Simulation summary

an N vacancy with added 2 F near the interface of Si2N2O on Si(001), 0.2 Å into the Si from interface 1
functional: HSE06
remark: one site in one model; the defect moves or rebonds away from this site; not checked against measurements
energy of the passivation reaction with respect to free F2 molecules, for a Fermi level at the center of the Si bandgap (negative values exothermic): -9.04 eV
passivation reaction energy (negative if exothermic) from 2 HF, releasing H2 (Fermi level at mid-gap of Si): -3.23 eV